r²SCAN on r²SCAN+rVV10 geometries run on free-standing (111) slab of monoclinic (P21/c) ZrO2 with 5 cation layers, pristine surfaces, 2D lattice optimized, areas of the initial as-cut cell (remark: not checked against measurements) finished: E_surf (mean of both faces) = 1.3 J m⁻², ΔE vs. bulk monoclinic (P21/c) = 398.3 meV per cation, size of the vacuum-level shift from one face to the other = 0.00 eV
PBEsol on r²SCAN+rVV10 geometries run on substrate-free HfO2 film 2 cation layers thick, cut parallel to the (111) plane of the cubic Fm-3m crystal, pristine surface (remark: not checked against measurements) finished: E_surf (mean of both faces) = 1.0 J m⁻², ΔE vs. bulk monoclinic (P21/c) = 897.0 meV per cation, ΔE_bulk of the parent phase relative to the m-phase (P21/c) = 203.4 meV per cation, size of the vacuum-level shift from one face to the other = 0.00 eV
r²SCAN+rVV10 run on slab model of the orthorhombic Pca21 Hf0.5Zr0.5O2 (100) surface (free-standing, 6 cation layers), unpassivated surfaces, 2×1 in-plane supercell, polar direction c, Hf and Zr ordered in alternate layers (remark: not checked against measurements) finished: E_surf (mean of both faces) = 1.9 J m⁻², ΔE vs. bulk monoclinic (P21/c) = 533.7 meV per cation, ΔE_bulk of the parent phase relative to the m-phase (P21/c) = 38.7 meV per cation, ΔE_vac (P+ surface minus P− surface) = -0.72 eV
one-shot HSE06 on r²SCAN+rVV10 orbitals and geometries run on a free-standing (001) film of 6 cation layers cut from brookite (Pbca) TiO2, indexed on a 9.2 × 5.4 × 5.1 Å cell, with 5 H2O taken up on each face per 50 Å² cell (remark: the same calculation in r2SCAN+rVV10 missed its lab check) finished: E_surf (mean of both faces, relative to the crystal and free H2O at 0 K) = -0.3 J m⁻², adsorption energy per H2O relative to the bare film (negative if favorable) = -0.756 eV
PBEsol run on NiSi2, (335) surface plane, fluorite-type, no reconstruction, stepped surface with (111) terraces ending in a full Si-Ni-Si layer, edge termination ranked third in stability by PBEsol at the midpoint of the chemical potential range, minimum coordination number 4 (on Ni), Si-deficient by 1 atom per period with respect to the crystal and its terraces (remark: not checked against measurements) finished: E_surf (chemical potentials midway between the pure elements' limits) = 1.5 J m⁻²
r²SCAN on r²SCAN+rVV10 geometries run on a free-standing (100) film of 6 cation layers cut from rutile (P42/mnm) SnO2, bare (remark: not checked against measurements) finished: E_surf (mean of both faces) = 1.5 J m⁻², relative energy with respect to the bulk rutile phase (P42/mnm) = 459.3 meV per cation, size of the vacuum-level shift from one face to the other = 0.00 eV
optB88-vdW//rev-vdW-DF2 run on Pd2Si in P-62m, (0001) surface, outer planes as cut: Pd3Si2/Pd3Si/Pd3Si2/Pd3Si at depths of 0.0/1.7/3.5/5.2 Å (remark: not checked against measurements) finished: E_surf (at mid-range chemical potentials) = 1.5 J m⁻²
r²SCAN on r²SCAN+rVV10 geometries run on (11-20) slab in vacuum with 10 cation layers cleaved from bulk wurtzite ZnO (space group P6_3mc), with 1 × (2 N in place of 3 O) per side per cell, in-plane cell area 29 Å² (remark: not checked against measurements) finished: E_surf (mean of both faces, relative to the crystal and free NH3 and H2O at 0 K) = 3.7 J m⁻², energy relative to the bulk wurtzite (P63mc) phase and free NH3 and H2O at 0 K = 680.3 meV per cation, oxygen-to-nitrogen exchange reaction energy of the bare film with NH3, evolving H2O, per 3 O replaced by 2 N (negative when favoured) = 4.687 eV, size of the vacuum-level shift from one face to the other = 0.01 eV
rev-vdW-DF2 run on CoSi in P213, (210) surface plane, outer planes as cut: CoSi/Co/Si/CoSi at depths of 0.0/0.2/0.3/0.4 Å (remark: not checked against measurements) finished: E_surf = 2.3 J m⁻²